Task: estimate the r²SCAN result for the (100) surface of orthorhombic BeSiN2 (Pna21) (10.0 Å film).
Answer: surface energy γ 2.60 J m-2

Q: What does r²SCAN give for a scandium substitutional on titanium in Ti₂FePt (#123) (1 out of 16)?
A: The DOS within ~0.4 eV of EF is 0.810 states/eV per atom.

Task: estimate the r2SCAN+rVV10 result for Na₄InBr₅(100) surface (#87) (14.4-Å-thick slab).
Answer: surface energy γ 0.25 J m-2

Q: What does HSE06 give for Nb substituting for Sn in VSnPt2Se8 (P2/m) (1 in 4) (remark: doubtful: the cells may differ in a second way, such as a distortion that only some of them made, so their differences needn't come from the stated change)?
A: The total spin moment ms of the cell is 6.397 Bohr magnetons and the maximum atom-resolved spin moment is 1.823 Bohr magnetons.

Task: estimate the HSE06 result for a neutral missing gold atom (9-fold site) in Ca₃Au₄Ge₂ (#12) (36 atoms per supercell).
Answer: DOS within ~0.4 eV of EF 0.364 states/eV per atom

Q: What does PBEsol+DMFT give for Fe3Pb2Ge (P-6m2)?
A: The largest long-lived d-shell local moment in the paramagnetic state is 1.422 Bohr magnetons, the largest instantaneous d-shell moment m_inst is 2.124 Bohr magnetons and the ratio of the quasiparticle effective mass to the band mass is 3.489.

Task: estimate the GGA-PBEsol result for RhPt₂B(100) surface (#59) (6.9-Å-thick slab).
Answer: DOS within ~0.2 eV of EF 0.826 states/eV per atom

Q: What does MS-PBEl give for a bismuth substitutional on scandium in Sc₂Zr₃N₄ (#164) (1 out of 8)?
A: The DOS within ~0.4 eV of EF is 0.347 states/eV per atom.

Q: What does mBEEF give for the (110) surface of YPd2Sn (Fm-3m) (4.7 Å film)?
A: The E_vac − EF is 3.37 eV.

Task: estimate the MACE-MPA-0 (machine-learned potential) result for a neutral cobalt antisite on the vanadium site in V₂Co₂Au (#127) (relative to the pure elements, supercell of 30 atoms).
Answer: defect formation energy 0.72 eV

Task: estimate the r2SCAN-L result for the (11-20) surface of SrCu2Sn (R-3m) (8.9 Å film).
Answer: E_vac − EF 3.59 eV

Q: What does r²SCAN give for an arsenic substitutional on phosphorus in monoclinic lithium barium phosphate (1 out of 6) (remark: doubtful: two programs disagree under PBEsol)?
A: The ΔE_sub is 4.28 eV.

Q: What does PBEsol+D3(BJ)-ATM give for NpSb (Fm-3m)?
A: The magnetic moment per atom is 1.96 μ_B/atom.

Q: What does r²SCAN give for Co₅Pd₃ (#160)?
A: The DOS within ~0.4 eV of EF is 0.898 states/eV per atom, the spin polarization near EF is -66.92 % and the maximum atom-resolved spin moment is 2.103 Bohr magnetons.

Task: estimate the r²SCAN result for ScRuNiZn(110) surface (#216) (8.6-Å-thick slab).
Answer: nearest-neighbor distance averaged over all atoms 2.556 Å, z_max − z_min of the slab's atomic positions 6.872 Å and shortest interatomic contact 2.523 Å

Task: estimate the r2SCAN+rVV10 result for a nanosheet of ordered ZrS₁.₅Se₀.₅ (#12) (1L nanosheet).
Answer: E_vac − E_CBM 5.22 eV